Simulation summary

HISS run on an O vacancy with added F near the interface of orthorhombic Hf0.5Zr0.5O2(100) on amorphous SiO2, 0.3 Å into the orthorhombic Hf0.5Zr0.5O2 from interface 1 (remark: one site in one model; one charge is only metastable; the same calculation in HSE06 missed its lab check) finished: (+1/0) charge transition level above the VBM of orthorhombic Hf0.5Zr0.5O2 = 6.66 eV, (+1/-1) charge transition level above the VBM of orthorhombic Hf0.5Zr0.5O2 = 6.58 eV, (0/-1) charge transition level above the VBM of orthorhombic Hf0.5Zr0.5O2 = 6.49 eV